Computed values

We ran GGA-PBE on tetragonal Lu2O2(SO4) [I-42m] and found that its formation energy is -2.56 eV per atom.